1L-SnSe supported on W(111); r2SCAN+rVV10 (remark: the sheet didn't stay whole); work of separation without relaxation 4.013 J m-2; monolayer–substrate separation 1.707 angstrom; work function Φ of the contact 4.227 eV; shift of the vacuum level caused by the 2D overlayer 0.294 eV
1L-PtSe₂ supported on Bi(01-12); r2SCAN+rVV10; work of separation without relaxation 0.409 J m-2; work function Φ of the contact 4.165 eV; shift of the vacuum level caused by the 2D overlayer 0.575 eV
1L-MoSe₂ supported on IrO₂(110); r2SCAN+rVV10; work of separation without relaxation 0.513 J m-2; monolayer–substrate separation 2.246 angstrom; work function Φ of the contact 6.140 eV; shift of the vacuum level caused by the 2D overlayer -0.852 eV
1L-Bi₂Se₃ supported on Sn(100); r2SCAN+rVV10; work of separation without relaxation 0.400 J m-2; monolayer–substrate separation 3.152 angstrom; work function Φ of the contact 4.200 eV; shift of the vacuum level caused by the 2D overlayer 0.461 eV
1L-α-In₂Se₃ (octahedral In down) supported on Al(100); r2SCAN+rVV10 (remark: the sheet didn't stay whole); work of separation without relaxation 3.783 J m-2; monolayer–substrate separation 1.82 angstrom; work function Φ of the contact 4.347 eV; shift of the vacuum level caused by the 2D overlayer 0.137 eV
1L-GaTe supported on RuAl(110); r2SCAN+rVV10; work of separation without relaxation 1.410 J m-2; monolayer–substrate separation 2.544 angstrom; work function Φ of the contact 4.883 eV; shift of the vacuum level caused by the 2D overlayer -0.538 eV
monolayer MoS2 on Sb(01-12); r2SCAN+rVV10; work of separation without relaxation 0.357 J m-2; monolayer–substrate separation 3.344 angstrom; work function Φ of the contact 4.182 eV; shift of the vacuum level caused by the 2D overlayer 0.359 eV
monolayer SnS on Ti2CCl2; r2SCAN+rVV10; work of separation without relaxation 0.248 J m-2; monolayer–substrate separation 3.379 angstrom; work function Φ of the contact 4.718 eV; shift of the vacuum level caused by the 2D overlayer 0.040 eV